First-principles data

| Compound | Symmetry | Case | Functional | Remark | Result | experimental value |
|---|---|---|---|---|---|---|
| RbFeMo<sub>2</sub>O<sub>8</sub> | No. 164 | - | revPBE | the highest of several in any direction | zone-centre longitudinal optic mode frequency 922 1/cm | - |
| rutile MgF<sub>2</sub> | - | - | B3LYP | the highest polar mode's | ω<sub>TO</sub>(Γ) 436 1/cm | - |
| Na7Co2O6 | C2/c | - | HSEsol | - | total magnetic moment per atom 0.1 μB/atom | - |
| monoclinic Li<sub>2</sub>ZrO<sub>3</sub> | - | - | MS2 | - | E<sub>form</sub> -2.8 eV per atom | formation enthalpy -1760.2 kJ/mol (298.15 K) |
| B20 MnSi | - | - | PBE0 | - | E<sub>form</sub> 0.0 eV per atom | formation enthalpy -14.48 kcal/mol (298 K) |
| TbIG (Tb<sub>3</sub>Fe<sub>5</sub>O<sub>12</sub>) | - | - | vdW-DF3-opt2 | 4f moments left out | total magnetic moment per atom 0.2 μB/atom | saturation moment per atom 0.91 μB (garnet, saturation moment at 0 K) |
| Tl<sub>2</sub>Cu<sub>2</sub>SnS<sub>4</sub> | No. 72 | single point on the r2SCAN geometry | HLE17 | - | theoretical smallest direct band-gap energy E<sub>g</sub>,dir 1.18 eV | - |
| chalcopyrite-type ZnSnP<sub>2</sub> | - | - | B3LYP | without LO-TO splitting | top zone-centre optical mode 345 1/cm | - |